Relaxed structures from a DFT study of Ge on Si's site at the C core of the basal 90° Shockley partial in SiC (P63mc)

They can include metastable forms and reference structures, such as a clean host or a free molecule. Learned potentials proposed many of the starting structures, and made any amorphous part.

The defect in the dipole's cell (C448GeSi447, charge +2), relaxed in r2SCAN:
896
Lattice="19.5304 -20.1947 -1.4829 17.7455 20.1947 1.5496 0 0 12.3107" pbc="T T T"
C 7.008 -2.979 -0.085
Si 5.329 -2.254 -0.104
C 19.094 -17.969 -0.035
Si 20.898 -17.344 -0.036
C 20.98 -15.451 -0.012
C 15.687 -15.422 -0.014
Si 17.464 -14.797 -0.009
Si 22.775 -14.827 -0.005
C 17.498 -12.906 0.013
C 22.813 -12.922 0.021
Si 15.738 -12.271 0.015
Si 21.041 -12.286 0.02
Si 26.387 -12.314 0.044
C 10.429 -10.413 0.024
C 15.736 -10.394 0.033
C 21.051 -10.391 0.04
Si 13.964 -9.774 0.034
Si 19.272 -9.759 0.041
Si 24.617 -9.751 0.048
C 8.647 -7.95 0.005
Si 10.42 -7.354 0.038
C 31.808 -5.316 0.026
Si 6.933 -4.851 -0.033
Si 28.177 -4.595 0.035
C 33.724 -2.81 -0.007
C 28.167 -2.614 0
Si 31.958 -2.16 -0.021
C 26.397 -10.396 0.051
C 13.942 -7.898 0.052
C 19.251 -7.863 0.061
C 24.614 -7.832 0.064
C 29.972 -7.827 0.051
Si 15.697 -7.257 0.061
Si 21.022 -7.233 0.066
Si 26.397 -7.188 0.065
C 10.412 -5.506 0.063
C 15.646 -5.374 0.086
C 20.97 -5.339 0.087
C 26.382 -5.261 0.079
Si 12.139 -4.818 0.085
Si 17.393 -4.727 0.091
Si 22.738 -4.698 0.093
C 12.084 -2.934 0.133
C 17.282 -2.834 0.114
C 22.629 -2.8 0.122
Si 15.484 -2.219 0.125
Si 20.797 -2.191 0.117
Si 26.238 -2.099 0.129
C 20.594 -0.304 0.136
Si 18.776 0.325 0.128
Si 10.319 -2.411 0.156
C 15.264 -0.334 0.152
Si 13.434 0.278 0.197
Si 24.05 0.382 0.187
C 25.882 -0.223 0.3
C 9.896 -0.581 0.45
C 8.306 -0.56 1.1
C 29.579 -0.2 1.306
C 4.43 -2.876 1.446
Si 7.888 -2.392 1.44
Si 2.707 -2.215 1.449
C 2.92 -0.319 1.41
Si 4.752 0.291 1.362
Si 31.41 0.402 1.435
C 4.923 2.183 1.424
Si 6.76 2.767 1.428
Si 18.244 -17.329 1.507
C 23.653 -15.472 1.53
C 18.325 -15.44 1.527
Si 14.835 -14.769 1.529
Si 20.11 -14.81 1.531
Si 7.766 -7.347 1.538
C 7.778 -5.493 1.521
C 30.988 -2.759 1.53
Si 34.661 -2.189 1.525
Si 29.198 -2.076 1.503
C 34.86 -0.292 1.491
Si 36.677 0.336 1.501
C 31.581 2.28 1.502
Si 33.363 2.891 1.513
Si 28.17 3.031 1.528
C 6.818 4.677 1.492
C 28.181 4.87 1.542
Si 29.951 5.46 1.54
C 12.207 9.78 1.549
Si 10.43 10.434 1.543
C 15.798 12.311 1.529
C 21.098 12.284 1.533
Si 17.583 12.931 1.527
Si 22.87 12.889 1.534
Si 12.241 12.97 1.527
C 17.64 14.826 1.505
C 22.906 14.764 1.51
Si 14.096 15.482 1.502
Si 19.432 15.452 1.5
C 19.546 17.35 1.468
Si 17.804 17.995 1.469
C 14.856 -12.891 1.55
C 20.149 -12.913 1.554
C 25.487 -12.945 1.576
Si 13.093 -12.265 1.552
Si 18.384 -12.28 1.556
Si 23.712 -12.297 1.566
C 13.088 -10.403 1.569
C 18.388 -10.393 1.575
C 23.724 -10.39 1.583
Si 11.313 -9.801 1.566
Si 16.614 -9.762 1.577
Si 21.941 -9.756 1.583
Si 27.29 -9.752 1.593
C 11.302 -7.943 1.577
C 16.589 -7.874 1.597
C 21.928 -7.851 1.601
C 27.295 -7.822 1.6
Si 13.054 -7.295 1.593
Si 18.352 -7.242 1.603
Si 23.705 -7.215 1.606
Si 29.078 -7.181 1.589
C 13.02 -5.423 1.62
C 18.297 -5.354 1.625
C 23.667 -5.312 1.626
C 29.09 -5.242 1.575
Si 9.541 -4.916 1.603
Si 14.753 -4.752 1.629
Si 20.055 -4.716 1.63
Si 25.445 -4.657 1.629
Si 30.92 -4.668 1.563
C 10.543 2.063 1.6
C 21.258 2.23 1.645
C 26.439 2.388 1.637
Si 12.316 2.768 1.641
Si 17.705 2.839 1.64
Si 22.988 2.885 1.643
C 12.24 4.673 1.605
C 17.619 4.726 1.611
C 22.926 4.763 1.609
Si 8.624 5.3 1.555
Si 14.023 5.331 1.603
Si 19.38 5.368 1.606
Si 24.664 5.437 1.595
C 8.633 7.228 1.55
C 13.994 7.24 1.578
C 19.342 7.259 1.583
C 24.646 7.302 1.577
C 29.954 7.323 1.56
Si 12.206 7.866 1.568
Si 17.559 7.881 1.578
Si 22.869 7.899 1.579
Si 28.181 7.929 1.563
C 17.551 9.772 1.557
C 22.857 9.768 1.562
Si 15.776 10.407 1.55
Si 21.088 10.399 1.556
Si 26.397 10.385 1.566
C 9.556 -3.086 1.668
C 14.655 -2.86 1.662
C 19.941 -2.821 1.654
C 25.36 -2.748 1.665
Si 12.87 -2.262 1.681
Si 18.129 -2.202 1.655
Si 23.493 -2.167 1.665
C 17.932 -0.316 1.669
C 23.245 -0.282 1.714
Si 16.112 0.309 1.682
Si 21.425 0.342 1.678
C 15.945 2.202 1.65
C 12.586 -0.382 1.763
Si 10.716 0.177 1.883
Si 26.605 0.553 1.867
Si 7.474 0.196 2.746
Si 28.852 0.562 2.822
C 5.606 -0.366 2.874
C 19.094 -17.969 3.043
Si 20.898 -17.344 3.042
Si 6.933 -4.851 3.045
C 7.007 -2.978 2.993
Si 5.326 -2.257 2.973
C 32.21 -0.266 2.984
Si 2.067 0.321 2.958
Si 34.03 0.355 3.026
C 7.611 2.084 2.963
C 2.231 2.212 2.981
C 34.197 2.241 3.05
C 29.009 2.395 3.046
Si 4.049 2.826 2.975
Si 30.772 2.956 3.048
Si 5.929 5.332 3.032
C 14.971 14.842 3.045
C 20.285 14.808 3.044
Si 22.067 15.422 3.04
Si 16.775 15.464 3.04
C 16.885 17.365 3.014
C 20.98 -15.451 3.066
C 15.687 -15.422 3.064
Si 17.464 -14.797 3.069
Si 22.775 -14.827 3.073
C 17.498 -12.906 3.091
C 22.813 -12.922 3.099
Si 15.738 -12.271 3.092
Si 21.041 -12.286 3.098
Si 26.386 -12.314 3.123
C 10.429 -10.413 3.102
C 15.736 -10.394 3.111
C 21.051 -10.391 3.117
C 26.397 -10.396 3.129
Si 13.964 -9.774 3.111
Si 19.272 -9.759 3.118
Si 24.617 -9.751 3.126
C 8.647 -7.95 3.083
C 13.942 -7.898 3.13
C 19.251 -7.863 3.138
C 24.614 -7.832 3.141
C 29.972 -7.827 3.128
Si 10.42 -7.353 3.116
Si 15.697 -7.257 3.139
Si 21.022 -7.233 3.143
Si 26.397 -7.188 3.143
C 10.412 -5.506 3.14
C 31.808 -5.316 3.104
Si 28.177 -4.595 3.113
C 33.724 -2.81 3.07
C 28.167 -2.614 3.078
Si 31.958 -2.16 3.057
C 9.528 4.694 3.116
C 14.939 4.71 3.149
C 25.551 4.833 3.135
C 30.811 4.82 3.074
Si 11.327 5.309 3.132
Si 16.711 5.354 3.144
Si 22.031 5.387 3.144
Si 27.303 5.475 3.092
C 11.315 7.229 3.11
C 16.673 7.252 3.12
C 21.998 7.269 3.121
C 27.297 7.329 3.101
Si 9.53 7.865 3.094
Si 14.885 7.872 3.114
Si 20.22 7.886 3.118
Si 25.52 7.919 3.112
C 9.536 9.789 3.082
C 14.882 9.773 3.093
C 20.208 9.769 3.098
C 25.511 9.775 3.106
Si 13.105 10.415 3.086
Si 18.437 10.405 3.092
Si 23.737 10.39 3.098
C 13.125 12.33 3.069
C 18.456 12.301 3.069
C 23.738 12.261 3.079
Si 14.919 12.943 3.065
Si 20.233 12.919 3.068
C 15.646 -5.374 3.164
C 20.97 -5.339 3.165
C 26.382 -5.261 3.157
Si 12.139 -4.817 3.163
Si 17.393 -4.727 3.168
Si 22.738 -4.698 3.171
C 12.085 -2.933 3.211
C 17.282 -2.834 3.192
C 22.629 -2.8 3.2
Si 10.321 -2.404 3.235
Si 15.484 -2.219 3.203
Si 20.797 -2.191 3.195
Si 26.238 -2.099 3.207
C 15.263 -0.334 3.23
C 20.594 -0.304 3.213
Si 18.776 0.325 3.205
C 13.25 2.169 3.2
C 18.613 2.215 3.183
C 23.875 2.263 3.188
Ge 9.537 2.689 3.152
Si 15.024 2.818 3.184
Si 20.36 2.855 3.178
Si 25.571 2.979 3.174
C 20.28 4.738 3.15
Si 13.432 0.276 3.277
Si 24.05 0.382 3.265
C 25.881 -0.223 3.378
C 9.901 -0.567 3.532
C 8.31 -0.556 4.175
C 29.58 -0.2 4.383
Si 4.752 0.291 4.442
C 4.43 -2.876 4.525
Si 7.889 -2.39 4.519
Si 2.707 -2.215 4.528
C 2.92 -0.319 4.489
Si 31.41 0.401 4.512
C 4.922 2.183 4.51
Si 6.759 2.765 4.519
C 19.546 17.35 4.546
Si 17.804 17.994 4.547
C 17.993 19.891 4.522
Si 18.244 -17.329 4.584
C 23.653 -15.472 4.608
C 18.325 -15.44 4.604
Si 14.835 -14.769 4.606
Si 20.11 -14.81 4.609
C 14.856 -12.891 4.628
C 20.149 -12.913 4.632
Si 13.093 -12.265 4.629
Si 18.384 -12.28 4.633
Si 23.711 -12.297 4.644
C 13.088 -10.403 4.646
Si 11.313 -9.801 4.644
Si 7.766 -7.347 4.615
C 7.778 -5.493 4.598
Si 30.92 -4.669 4.64
C 30.988 -2.759 4.608
Si 34.661 -2.189 4.603
Si 29.198 -2.076 4.58
C 34.86 -0.292 4.569
Si 36.677 0.336 4.579
C 31.581 2.28 4.579
Si 33.363 2.891 4.591
Si 28.17 3.031 4.606
C 6.818 4.675 4.57
C 28.181 4.87 4.62
Si 8.623 5.3 4.643
Si 29.951 5.46 4.618
C 8.633 7.228 4.636
C 29.954 7.323 4.637
Si 12.206 7.866 4.648
Si 28.181 7.929 4.641
C 12.207 9.78 4.629
C 17.551 9.772 4.634
C 22.857 9.768 4.64
Si 10.43 10.434 4.621
Si 15.776 10.407 4.628
Si 21.088 10.399 4.633
Si 26.397 10.385 4.643
C 15.798 12.311 4.607
C 21.098 12.285 4.611
Si 17.583 12.931 4.604
Si 22.87 12.889 4.612
Si 12.241 12.97 4.605
C 17.64 14.826 4.582
C 22.906 14.765 4.588
Si 14.096 15.482 4.58
Si 19.432 15.452 4.577
C 25.486 -12.946 4.654
C 18.388 -10.393 4.653
C 23.724 -10.391 4.66
Si 16.614 -9.762 4.654
Si 21.942 -9.757 4.661
Si 27.29 -9.753 4.671
C 11.302 -7.943 4.655
C 16.589 -7.874 4.675
C 21.928 -7.851 4.679
C 27.295 -7.822 4.678
Si 13.054 -7.295 4.671
Si 18.352 -7.242 4.68
Si 23.705 -7.215 4.684
Si 29.078 -7.182 4.666
C 13.02 -5.423 4.698
C 18.297 -5.354 4.703
C 23.667 -5.312 4.704
C 29.09 -5.242 4.653
Si 9.541 -4.915 4.68
Si 14.753 -4.752 4.707
Si 20.055 -4.716 4.708
Si 25.445 -4.657 4.706
C 9.557 -3.085 4.745
C 14.656 -2.86 4.74
C 19.941 -2.821 4.731
C 25.36 -2.749 4.742
Si 18.129 -2.202 4.733
Si 23.493 -2.167 4.743
C 17.932 -0.316 4.746
C 15.946 2.202 4.728
C 21.258 2.23 4.722
C 26.439 2.388 4.715
Si 12.321 2.768 4.735
Si 17.705 2.839 4.717
Si 22.988 2.885 4.721
C 12.239 4.672 4.681
C 17.619 4.726 4.689
C 22.926 4.763 4.687
Si 14.023 5.331 4.681
Si 19.38 5.368 4.684
Si 24.664 5.437 4.673
C 13.994 7.24 4.656
C 19.342 7.259 4.66
C 24.646 7.302 4.655
Si 17.559 7.881 4.656
Si 22.869 7.899 4.656
Si 12.871 -2.263 4.76
C 12.586 -0.383 4.844
C 23.244 -0.282 4.792
Si 16.112 0.309 4.76
Si 21.425 0.342 4.755
C 10.55 2.065 4.786
Si 26.606 0.552 4.945
Si 10.716 0.173 4.981
Si 7.492 0.207 5.823
Si 28.851 0.562 5.899
C 5.615 -0.36 5.952
Si 2.067 0.322 6.036
C 7.684 2.105 6.042
C 19.094 -17.969 6.121
Si 20.897 -17.344 6.12
C 20.98 -15.451 6.144
C 15.687 -15.422 6.141
Si 17.464 -14.797 6.147
Si 6.933 -4.851 6.122
C 7.008 -2.978 6.07
C 33.724 -2.81 6.148
Si 5.33 -2.254 6.051
Si 31.958 -2.16 6.135
C 32.21 -0.266 6.062
Si 34.03 0.355 6.104
C 2.231 2.213 6.06
C 34.197 2.241 6.128
C 29.009 2.395 6.124
Si 4.048 2.826 6.055
Si 30.772 2.956 6.125
Si 5.928 5.331 6.111
C 13.125 12.33 6.147
C 18.456 12.301 6.147
Si 14.919 12.943 6.143
Si 20.233 12.919 6.145
C 14.971 14.842 6.122
C 20.285 14.808 6.121
Si 22.067 15.422 6.118
Si 16.775 15.464 6.117
C 16.885 17.365 6.092
Si 22.775 -14.827 6.151
C 17.498 -12.906 6.168
C 22.812 -12.922 6.177
Si 15.737 -12.271 6.17
Si 21.041 -12.286 6.175
Si 26.388 -12.318 6.2
C 10.429 -10.413 6.18
C 15.736 -10.394 6.189
C 21.051 -10.391 6.195
C 26.398 -10.399 6.206
Si 13.963 -9.774 6.189
Si 19.272 -9.759 6.196
Si 24.618 -9.753 6.204
C 8.647 -7.95 6.161
C 13.942 -7.898 6.208
C 19.251 -7.863 6.216
C 24.615 -7.833 6.219
C 29.972 -7.827 6.206
Si 10.42 -7.353 6.193
Si 15.697 -7.257 6.217
Si 21.022 -7.233 6.221
Si 26.397 -7.188 6.22
C 10.412 -5.506 6.218
C 15.646 -5.374 6.242
C 20.97 -5.339 6.242
C 26.382 -5.261 6.234
C 31.808 -5.316 6.182
Si 12.139 -4.818 6.241
Si 17.393 -4.727 6.246
Si 22.738 -4.698 6.249
Si 28.177 -4.595 6.19
C 28.167 -2.614 6.156
Si 9.549 2.69 6.232
C 9.528 4.625 6.195
C 14.94 4.71 6.226
C 20.281 4.738 6.228
C 25.551 4.833 6.213
C 30.811 4.82 6.151
Si 11.321 5.295 6.21
Si 16.712 5.355 6.222
Si 22.031 5.387 6.222
Si 27.303 5.475 6.17
C 11.311 7.221 6.187
C 16.674 7.253 6.198
C 21.998 7.269 6.199
C 27.297 7.329 6.178
Si 9.53 7.866 6.173
Si 14.886 7.872 6.192
Si 20.22 7.886 6.196
Si 25.52 7.919 6.19
C 9.537 9.789 6.161
C 14.882 9.773 6.171
C 20.208 9.769 6.175
C 25.511 9.775 6.183
Si 13.105 10.415 6.165
Si 18.437 10.405 6.169
Si 23.737 10.39 6.176
C 23.738 12.261 6.156
C 12.085 -2.934 6.289
C 17.283 -2.835 6.27
C 22.629 -2.8 6.278
Si 10.32 -2.41 6.315
Si 15.484 -2.219 6.281
Si 20.797 -2.191 6.273
Si 26.237 -2.098 6.284
C 15.265 -0.334 6.309
C 20.594 -0.304 6.291
Si 18.776 0.325 6.283
Si 24.049 0.381 6.342
C 13.26 2.17 6.283
C 18.614 2.215 6.26
C 23.875 2.263 6.266
Si 15.028 2.818 6.264
Si 20.36 2.855 6.256
Si 25.571 2.979 6.251
Si 13.434 0.277 6.356
C 25.88 -0.223 6.455
C 9.899 -0.579 6.612
C 8.309 -0.56 7.254
C 29.58 -0.2 7.461
Si 4.756 0.293 7.519
C 4.432 -2.875 7.602
Si 7.888 -2.392 7.597
Si 2.708 -2.214 7.605
C 2.923 -0.318 7.566
C 34.86 -0.292 7.647
Si 31.409 0.401 7.589
C 4.933 2.183 7.583
Si 6.777 2.767 7.591
C 6.818 4.675 7.648
C 19.546 17.35 7.624
Si 17.804 17.994 7.625
C 17.993 19.891 7.6
Si 18.243 -17.328 7.662
C 23.654 -15.472 7.685
C 18.324 -15.44 7.682
Si 14.835 -14.769 7.684
Si 20.11 -14.81 7.686
C 14.856 -12.891 7.705
C 20.149 -12.912 7.71
C 25.487 -12.947 7.731
Si 13.093 -12.265 7.707
Si 18.383 -12.28 7.711
Si 23.712 -12.297 7.722
C 13.088 -10.403 7.724
C 18.388 -10.393 7.731
C 23.724 -10.391 7.738
Si 11.313 -9.801 7.722
Si 16.614 -9.762 7.732
Si 21.942 -9.757 7.738
Si 27.291 -9.754 7.749
C 11.302 -7.943 7.732
Si 7.766 -7.348 7.693
Si 13.054 -7.295 7.749
Si 29.078 -7.182 7.744
C 7.778 -5.494 7.676
C 29.09 -5.242 7.731
Si 30.92 -4.668 7.718
C 30.988 -2.759 7.686
Si 34.661 -2.189 7.681
Si 29.198 -2.076 7.658
Si 36.677 0.336 7.657
C 31.581 2.28 7.657
Si 33.363 2.891 7.668
Si 28.17 3.031 7.683
C 28.181 4.87 7.698
Si 8.627 5.285 7.716
Si 29.951 5.46 7.695
C 8.636 7.218 7.71
C 13.993 7.239 7.734
C 19.342 7.259 7.738
C 24.646 7.302 7.733
C 29.954 7.323 7.715
Si 12.205 7.862 7.725
Si 17.559 7.881 7.733
Si 22.869 7.899 7.734
Si 28.181 7.929 7.719
C 12.207 9.778 7.706
C 17.551 9.772 7.712
C 22.857 9.768 7.717
Si 10.43 10.433 7.699
Si 15.776 10.407 7.706
Si 21.088 10.399 7.711
Si 26.397 10.385 7.721
C 15.798 12.311 7.685
C 21.098 12.285 7.689
Si 17.583 12.931 7.682
Si 22.87 12.889 7.69
Si 12.241 12.97 7.683
C 17.64 14.826 7.66
C 22.906 14.765 7.666
Si 14.096 15.482 7.658
Si 19.432 15.452 7.655
C 16.589 -7.874 7.752
C 21.928 -7.851 7.757
C 27.295 -7.823 7.756
Si 18.352 -7.242 7.758
Si 23.706 -7.216 7.761
C 13.02 -5.423 7.776
C 18.297 -5.354 7.781
C 23.667 -5.312 7.781
Si 9.541 -4.917 7.758
Si 14.753 -4.751 7.785
Si 20.055 -4.716 7.786
Si 25.445 -4.657 7.784
C 9.555 -3.089 7.824
C 14.654 -2.859 7.817
C 19.941 -2.821 7.809
C 25.36 -2.749 7.82
Si 12.869 -2.26 7.838
Si 18.129 -2.202 7.81
Si 23.493 -2.167 7.821
C 17.933 -0.316 7.824
Si 16.113 0.31 7.838
Si 21.425 0.342 7.833
C 10.513 2.084 7.813
C 15.948 2.202 7.807
C 21.258 2.23 7.8
C 26.439 2.388 7.792
Si 12.309 2.768 7.805
Si 17.707 2.839 7.796
Si 22.988 2.885 7.798
C 12.239 4.671 7.759
C 17.62 4.726 7.766
C 22.926 4.763 7.765
Si 14.022 5.331 7.759
Si 19.381 5.368 7.762
Si 24.664 5.437 7.751
C 12.582 -0.378 7.92
C 23.244 -0.282 7.87
Si 26.605 0.552 8.021
Si 10.706 0.184 8.05
Si 7.492 0.206 8.901
C 5.616 -0.36 9.029
Si 28.851 0.562 8.976
C 7.008 -2.979 9.148
Si 5.33 -2.253 9.128
C 32.209 -0.266 9.14
Si 2.068 0.322 9.113
C 7.684 2.104 9.121
C 2.234 2.213 9.136
Si 4.053 2.826 9.13
C 19.094 -17.969 9.198
Si 20.897 -17.344 9.196
C 20.98 -15.451 9.221
C 15.687 -15.422 9.219
Si 17.464 -14.797 9.224
Si 22.775 -14.827 9.227
C 17.498 -12.906 9.246
Si 15.737 -12.271 9.248
C 8.647 -7.95 9.238
Si 6.933 -4.851 9.2
C 33.724 -2.81 9.226
C 28.167 -2.614 9.233
Si 31.958 -2.16 9.212
Si 34.029 0.356 9.181
C 34.197 2.241 9.205
C 29.009 2.395 9.201
Si 30.772 2.956 9.203
C 30.811 4.82 9.229
Si 5.929 5.331 9.188
Si 27.303 5.475 9.247
Si 9.531 7.861 9.249
C 9.537 9.787 9.238
C 14.882 9.773 9.248
Si 13.105 10.414 9.242
Si 18.438 10.405 9.247
C 13.125 12.329 9.224
C 18.456 12.301 9.225
C 23.738 12.26 9.234
Si 14.919 12.942 9.22
Si 20.233 12.919 9.223
C 14.971 14.842 9.2
C 20.286 14.809 9.199
Si 22.068 15.423 9.196
Si 16.775 15.464 9.195
C 16.885 17.365 9.169
C 22.812 -12.922 9.254
Si 21.041 -12.286 9.253
Si 26.388 -12.318 9.277
C 10.429 -10.413 9.257
C 15.736 -10.394 9.267
C 21.051 -10.391 9.273
C 26.398 -10.399 9.284
Si 13.963 -9.775 9.267
Si 19.272 -9.759 9.274
Si 24.618 -9.753 9.281
C 13.941 -7.898 9.285
C 19.251 -7.863 9.294
C 24.615 -7.833 9.297
C 29.972 -7.827 9.283
Si 10.42 -7.354 9.271
Si 15.697 -7.257 9.294
Si 21.022 -7.233 9.299
Si 26.397 -7.188 9.298
C 10.412 -5.507 9.295
C 15.646 -5.374 9.319
C 20.97 -5.339 9.32
C 26.382 -5.261 9.312
C 31.808 -5.316 9.259
Si 12.139 -4.817 9.318
Si 17.393 -4.727 9.324
Si 22.738 -4.698 9.326
Si 28.177 -4.595 9.268
C 17.282 -2.834 9.348
C 18.615 2.215 9.338
C 23.875 2.263 9.344
Si 9.546 2.691 9.296
Si 15.025 2.818 9.339
Si 20.361 2.855 9.334
Si 25.571 2.979 9.329
C 9.528 4.625 9.274
C 14.939 4.71 9.304
C 20.281 4.738 9.305
C 25.551 4.833 9.29
Si 11.321 5.294 9.288
Si 16.711 5.354 9.3
Si 22.031 5.387 9.299
C 11.311 7.219 9.265
C 16.673 7.252 9.275
C 21.998 7.269 9.276
C 27.297 7.329 9.256
Si 14.885 7.872 9.269
Si 20.22 7.886 9.273
Si 25.52 7.919 9.268
C 20.208 9.769 9.253
C 25.511 9.775 9.261
Si 23.737 10.389 9.254
C 12.084 -2.933 9.366
C 22.629 -2.8 9.355
Si 10.319 -2.409 9.39
Si 15.484 -2.219 9.358
Si 20.797 -2.191 9.351
Si 26.238 -2.099 9.362
C 15.263 -0.333 9.386
C 20.594 -0.304 9.369
Si 13.431 0.279 9.432
Si 18.777 0.325 9.361
Si 24.049 0.382 9.42
C 13.252 2.17 9.355
C 25.881 -0.224 9.532
C 9.897 -0.575 9.687
C 8.308 -0.559 10.332
C 29.578 -0.2 10.538
C 2.923 -0.318 10.643
Si 4.756 0.293 10.596
Si 18.244 -17.329 10.739
C 4.431 -2.875 10.679
Si 7.888 -2.392 10.674
Si 2.708 -2.214 10.682
Si 29.197 -2.076 10.736
C 34.86 -0.292 10.725
Si 36.677 0.336 10.734
Si 31.409 0.402 10.667
C 4.933 2.183 10.661
C 31.58 2.28 10.735
Si 6.777 2.767 10.669
Si 33.363 2.891 10.746
C 6.818 4.676 10.725
C 17.64 14.826 10.738
C 22.906 14.765 10.743
Si 14.096 15.482 10.735
Si 19.432 15.452 10.733
C 19.547 17.35 10.701
Si 17.804 17.995 10.702
C 17.994 19.892 10.677
C 23.653 -15.472 10.762
C 18.325 -15.44 10.76
Si 14.835 -14.769 10.762
Si 20.11 -14.81 10.764
C 14.856 -12.891 10.783
C 20.149 -12.913 10.787
C 25.486 -12.946 10.808
Si 13.093 -12.265 10.785
Si 18.384 -12.28 10.789
Si 23.711 -12.297 10.799
C 13.088 -10.403 10.802
C 18.388 -10.393 10.808
C 23.724 -10.39 10.816
Si 11.313 -9.801 10.799
Si 16.614 -9.762 10.81
Si 21.942 -9.756 10.816
Si 27.29 -9.753 10.826
C 11.302 -7.943 10.811
C 16.589 -7.874 10.83
C 21.928 -7.851 10.834
C 27.295 -7.822 10.833
Si 7.766 -7.348 10.771
Si 13.054 -7.295 10.826
Si 18.352 -7.242 10.836
Si 23.706 -7.215 10.839
Si 29.078 -7.182 10.821
C 7.778 -5.494 10.754
C 29.09 -5.242 10.808
Si 9.541 -4.917 10.835
Si 30.92 -4.669 10.795
C 30.988 -2.759 10.763
Si 34.661 -2.189 10.758
Si 28.17 3.031 10.761
C 12.239 4.671 10.837
C 17.619 4.726 10.844
C 22.926 4.763 10.842
C 28.181 4.87 10.775
Si 8.627 5.285 10.793
Si 14.022 5.331 10.836
Si 19.38 5.368 10.839
Si 24.664 5.437 10.828
Si 29.951 5.46 10.773
C 8.636 7.218 10.787
C 13.993 7.239 10.811
C 19.342 7.259 10.816
C 24.646 7.302 10.81
C 29.954 7.323 10.793
Si 12.205 7.862 10.802
Si 17.559 7.881 10.811
Si 22.869 7.899 10.812
Si 28.181 7.929 10.796
C 12.207 9.778 10.783
C 17.551 9.772 10.79
C 22.857 9.767 10.795
Si 10.43 10.433 10.775
Si 15.776 10.407 10.783
Si 21.088 10.399 10.789
Si 26.397 10.385 10.799
C 15.798 12.311 10.762
C 21.098 12.285 10.766
Si 17.583 12.932 10.76
Si 22.87 12.889 10.768
Si 12.241 12.97 10.76
C 13.02 -5.423 10.853
C 18.297 -5.354 10.858
C 23.667 -5.312 10.859
Si 14.753 -4.751 10.863
Si 20.055 -4.716 10.863
Si 25.445 -4.657 10.862
C 9.555 -3.089 10.899
C 14.654 -2.859 10.895
C 19.941 -2.821 10.887
C 25.36 -2.748 10.898
Si 12.868 -2.26 10.915
Si 18.129 -2.202 10.888
Si 23.493 -2.167 10.898
C 17.932 -0.316 10.901
C 23.245 -0.282 10.947
Si 16.113 0.31 10.915
Si 21.425 0.342 10.911
C 10.513 2.084 10.876
C 15.948 2.202 10.882
C 21.258 2.23 10.878
C 26.439 2.388 10.87
Si 12.308 2.768 10.88
Si 17.706 2.839 10.872
Si 22.988 2.885 10.876
C 12.581 -0.377 10.997
Si 10.706 0.184 11.125
Si 26.605 0.553 11.099
Si 7.491 0.206 11.979
C 5.614 -0.36 12.107
Si 28.852 0.562 12.055
C 32.209 -0.266 12.218
Si 2.066 0.322 12.19
C 7.683 2.104 12.199
C 2.231 2.213 12.212
Si 4.048 2.826 12.205
C 16.885 17.365 12.247
Si 34.029 0.356 12.259
C 34.197 2.241 12.283
C 29.009 2.395 12.279
Si 30.772 2.957 12.281
C 30.811 4.82 12.307
Si 5.928 5.332 12.265
Si 27.303 5.475 12.325
C 11.311 7.221 12.343
C 27.297 7.329 12.334
Si 9.531 7.865 12.325
Si 14.886 7.872 12.347
Si 25.52 7.919 12.345
C 9.537 9.789 12.314
C 14.882 9.773 12.326
C 20.208 9.769 12.331
C 25.511 9.775 12.339
Si 13.105 10.415 12.319
Si 18.437 10.405 12.325
Si 23.737 10.389 12.331
C 13.125 12.33 12.302
C 18.456 12.301 12.302
C 23.738 12.26 12.312
Si 14.919 12.943 12.298
Si 20.233 12.919 12.301
C 14.971 14.842 12.278
C 20.286 14.809 12.277
Si 22.068 15.423 12.273
Si 16.775 15.464 12.273
C 13.258 2.17 12.429
C 18.613 2.215 12.416
C 23.875 2.263 12.421
Si 9.549 2.689 12.363
Si 15.027 2.818 12.415
Si 20.36 2.855 12.412
Si 25.571 2.98 12.407
C 9.528 4.625 12.352
C 14.94 4.71 12.381
C 20.28 4.738 12.383
C 25.551 4.833 12.368
Si 11.321 5.296 12.366
Si 16.712 5.354 12.377
Si 22.031 5.387 12.377
C 16.674 7.253 12.353
C 21.998 7.269 12.354
Si 20.22 7.886 12.351
C 17.993 19.891 13.754
